r2SCAN predicts that Ca7Mg2N5S in #1 (close dopant pair) (remark: doubtful: the reference from which the result counts may be unsound) has an E(pair) − E(isolated defects) of 0.702 eV.
r2SCAN+D3(BJ)-ATM predicts that the (10-10) surface of ScAuIn in P63/mmc (16.5 Å film) has a work function of 3.07 eV.
PBEsol gives the (100) surface of TbOCl in P4/nmm (5.8 Å film) a maximum local spin moment of 5.799 Bohr magnetons.
HSE06 predicts that the Ni_Al defect (site 1 of 2) in Al4O7Sr in #15 (1/8 substitution) has an energy of substitution of 5.87 eV.
BLYP gives the (010) GaIrLaY surface in #38 (thickness t = 4.2 Å) (remark: doubtful: it includes the strain energy of another functional's geometry) a surface energy γ of 0.71 J/m^2.
optB88-vdW gives Fe6NiPdPt2 in #99 a formation energy from the elements of -0.07 eV atom⁻¹.
HSE06 gives Sb substituting for Se (site 3 of 4) in TiMo3Se8 in Pmm2 (1 in 16) (remark: doubtful: it includes the strain energy of another functional's geometry) an energy of substitution of 2.22 eV.
vdW-DF2 gives Au2Ge2MgSr in #12 (remark: doubtful) an electronic DOS in a window of about ±0.4 eV centered on the Fermi energy of 0.386 states/eV per atom.
PBEsol predicts that the (110) surface of Mo2IrCo in P4/mmm (7.6 Å film) has a computed energy gap of 0.00 eV.
LDA gives In substituting for Cd (site 2 of 2) in Cd3ZnS4 in P-4m2 (1 in 12) (remark: doubtful: it includes the strain energy of another functional's geometry) an energy of substitution of 0.82 eV.
BEEF-vdW gives the (010) surface of Co6Al5Ge in Cmmm (12.0 Å film) a work function of 4.99 eV.
r2SCAN predicts that the (110) full-Heusler AlMn2Ti surface (thickness t = 4.2 Å) (remark: doubtful) has an average nearest-neighbor distance of 2.580 Å, a slab thickness d between the centres of the outermost atoms of 2.650 Å and a smallest interatomic separation of 2.576 Å.
LDA predicts that an isolated sheet of Nb2PtS10Sn2 in #8 (number of layers: 2) (remark: doubtful: the gap is so narrow that the bands may be crossed or inverted) has a computed min. direct gap of 0.194 eV.
r2SCAN predicts that S5SeSr6 in #12 has a hole effective mass (harmonic mean over directions) of 0.552 m0.
HSE06 predicts that the (11-20) AuCsF6 surface in #148 (thickness t = 11.9 Å) has a VBM depth below vacuum of 10.36 eV.
PBEsol gives the (110) AuIrTi4 surface in #123 (thickness t = 4.3 Å) an electronic DOS in a window of about ±0.2 eV centered on the Fermi energy of 1.855 states/eV per atom.
r2SCAN gives the neutral La_Pd defect (site 2 of 3) in InLa2Pd4Zn3 in #115 (periodic cell with 30 atoms) an average outward displacement of the defect's nearest neighbors of 0.301 Å and a largest displacement magnitude among host-lattice atoms of 0.381 Å.
HSE06 predicts that an isolated sheet of Mn2S6Sn in #12 (number of layers: 2) has a maximum local spin moment of 3.461 Bohr magnetons.
PBEsol predicts that AcF6Ga in #166 (remark: without LO-TO splitting) has a maximum zone-center phonon frequency (no LO-TO splitting) of 570 cm^-1.
PET-OMAD-S (machine-learned potential) gives the Ga_Al defect (3-fold site) in Al5BaInSr4 in #187 (1/20 substitution) an energy of substitution of -0.52 eV.
PBEsol gives La4Al3Ga in C2/m an atomic volume of 25.1 A^3/atom.
HSE06 gives the (110) MgNi4Sc5 surface in #123 (thickness t = 6.7 Å) a computed energy gap of 0.00 eV.
r2SCAN+rVV10 gives the neutral Ni_Ga defect in BiGaNi5 in #123 (28-atom cell, chemical potentials of the pure elements) an energy of formation of 1.76 eV.
r2SCAN gives a neutral Rh interstitial in La6RhSn2 in P31m (27-atom cell) a largest displacement magnitude among host-lattice atoms of 1.376 Å.